compound  method  remark  hopping diffusion barrier in the easiest direction [eV]
single Ti atom adsorbed on Ru(0001)  RPBE  the same calculation in r2SCAN+rVV10 missed its lab check on barriers  0.358